Calculated properties

With rev-vdW-DF2, we obtain for the reaction RhCp(CO)2* → RhCp(CO)* + CO* on Rh(211) (remark: this method missed its lab check; a lower path, on which other bonds change too, may exist; the barrier may be far too high, as the path may not begin at the reactant's lowest pose; it probably has a faster way to split) a transition-state level on the energy profile, with the gas-phase reactant as zero of -4.07 eV.
With r²SCAN+rVV10//rev-vdW-DF2, we obtain for the reaction SiH3CH3* → CH3* + SiH3* on Ru(0001) (remark: the same calculation in rev-vdW-DF2 missed its lab check; it probably has a faster way to split; only an estimate, as no saddle converged; a reactant or product has no intact minimum) a transition-state level on the energy profile, with the gas-phase reactant as zero of -2.48 eV.
Calculations on H2O* → OH* + H* on Mo(110) precovered with 10.7 F/nm² (1.12 nm² cell) with RPBE//rev-vdW-DF2 (remark: the layer has a lower arrangement that the search missed; the barrier may be too high, as the path starts above the reactants' lowest state; any barrier to entering the layer is left out) yield a transition-state level on the energy profile, with the gas-phase reactant as zero of 0.60 eV.
Calculations on the reaction HF* → F* + H* on Al-terminated θ-CuAl2(001) precovered with 10.9 F per nm² (1.46 nm² cell) with rev-vdW-DF2 (remark: this method missed its lab check on clean surfaces' barriers; the layer has a lower arrangement that the search missed; the barrier may be too high, as the path starts above the reactants' lowest state; the surface itself rearranges; counts from the reactant's rearranged layer; the top may be too high, as its layer is in a higher form than the reactant's; the search may have missed a lower arrangement of the layer; may include a further rebuilding of the surface; any barrier to entering the layer is left out; the saddle is mainly another motion than the bond's breaking) yield a transition-state level on the energy profile, with the gas-phase reactant as zero of 0.04 eV.
Calculations on the reaction Ir(acac)(CO)2* → Ir(acac)(CO)* + CO* on Ir(111) precovered with 7.4 O per nm² (1.61 nm² cell, acac: acetylacetonate) with rev-vdW-DF2 (remark: this method missed its lab check on clean surfaces' barriers) yield a transition-state level on the energy profile, with the gas-phase reactant as zero of -1.29 eV and a change in transition-state energy from the clean surface, with both energies relative to the gas of 1.28 eV.
Calculations on the reaction Ni(CO)4* → Ni(CO)3* + CO* on Al/Ni-terminated NiAl(110) precovered with 3.2 CH3 per nm² (0.94 nm² cell) with r²SCAN+rVV10//rev-vdW-DF2 (remark: the same calculation in rev-vdW-DF2 missed its lab check on clean surfaces' barriers) yield a transition-state level on the energy profile, with the gas-phase reactant as zero of -2.15 eV.
With RPBE//rev-vdW-DF2, we obtain for the CH2NH(a) → CH2N(a) + H(a) step on the C49-TiSi2(021) slab terminated by Si (bulk cell with a < c < b) a transition-state level on the energy profile, with the gas-phase reactant as zero of -0.09 eV.
With RPBE//rev-vdW-DF2, we obtain for splitting of chemisorbed CH3CH(CH3)NCHCH3 into adsorbed CH3CH(CH3)NCCH3 and a hydrogen adatom on Si-terminated CoSi2(111) (remark: the barrier may be too low, as DFT didn't follow the whole path) a transition-state level on the energy profile, with the gas-phase reactant as zero of 0.56 eV.
Calculations on the MoSi2(112) surface reaction SiH3Cl* → SiH3* + Cl* (tetragonal structure, Si-terminated slab, 16.9 at./nm² of preadsorbed Si) (1.24 nm² cell) with r²SCAN+rVV10//rev-vdW-DF2 (remark: the same calculation in rev-vdW-DF2 missed its lab check on clean surfaces' barriers; the layer has a lower arrangement that the search missed; the surface itself rearranges; counts from the reactant's rearranged layer) yield a transition-state level on the energy profile, with the gas-phase reactant as zero of 0.26 eV.